Simulation summary

Si2Cl6(ads) → SiCl2SiCl3(ads) + Cl(ads) on Si-terminated CoSi2(111), CO-precovered at 3.6 nm⁻², in-plane cell area 1.12 nm² by rev-vdW-DF2 => Si-Cl distance in the transition state (breaking bond) 2.47 Å, magnitude of the transition state's imaginary frequency (rigid slab) 132 cm-1, net Bader charge on the adsorbate in the transition state -0.33 e, zero-point correction to the forward barrier -0.03 eV